## HfTiP2 (space group P63mc)
DFT-r2SCAN results
ΔE_f: -1.37 eV per atom

## YAgF4 (space group I41/amd)
DFT-r2SCAN results
ΔE_f: -3.34 eV per atom

## Sc5RhPt2 (space group Pbam)
DFT-r2SCAN results
ΔE_f: -0.98 eV per atom

## Ru3Al2Si3 (space group P-1)
DFT-r2SCAN results
ΔE_f: -0.70 eV per atom

## HfTiMoO6 (space group P42nm)
r2SCAN+U results
ΔE_f: -3.03 eV per atom

## MnAu8Zn5 (space group I-4)
DFT-r2SCAN results
ΔE_f: -0.14 eV per atom

## Ca4AgGa (space group P4/mmm)
DFT-r2SCAN results
ΔE_f: -0.27 eV per atom

## LaCo2Si (space group P63/mmc)
DFT-r2SCAN results
ΔE_f: -0.38 eV per atom

## Th3Am2O9 (space group I-4m2)
DFT-r2SCAN results
ΔE_f: -3.80 eV per atom

## Sc2GaSn (space group P21/m)
DFT-r2SCAN results
ΔE_f: -0.68 eV per atom

## MgMn6(PO4)6 (space group P1)
r2SCAN+U results
ΔE_f: -2.36 eV per atom

## MnRhTe (space group F-43m)
DFT-r2SCAN results
ΔE_f: -0.45 eV per atom

## Li3GaAl2O6 (space group C2/m)
DFT-r2SCAN results
ΔE_f: -2.70 eV per atom

## Mg6CoGa2 (space group Imm2)
DFT-r2SCAN results
ΔE_f: -0.06 eV per atom

## Co(CH4N2S)2(SCN)2 (space group P-1)
r2SCAN+rVV10 results
ΔE_f: -0.16 eV per atom

## Mg2IrZn3 (space group R-3m)
DFT-r2SCAN results
ΔE_f: -0.39 eV per atom

## NiIrSe6 (space group P-1)
DFT-r2SCAN results
ΔE_f: -0.22 eV per atom

## VFeBeGa (space group F-43m)
DFT-r2SCAN results
ΔE_f: -0.12 eV per atom

## Ta6VFe5 (space group Cmmm)
DFT-r2SCAN results
ΔE_f: -0.03 eV per atom

## Ce2P3N7 (space group C2/c)
DFT-r2SCAN results
ΔE_f: -1.23 eV per atom

## CaEuNBr (space group R3m)
DFT-r2SCAN results
ΔE_f: -1.62 eV per atom

## palladium(II) hexafluoropalladate(IV) (PdF3) (space group P321)
DFT-r2SCAN results
ΔE_f: -1.41 eV per atom
expt.: Pd2F6 (R-3): formation enthalpy = -967.4 kJ/mol (298.15 K, fluorine bomb calorimetry)

## Cs2RbScBi2 (space group Ibam)
r2SCAN+rVV10 results
ΔE_f: -0.68 eV per atom

## LaCo2Zn5 (space group Immm)
DFT-r2SCAN results
ΔE_f: -0.10 eV per atom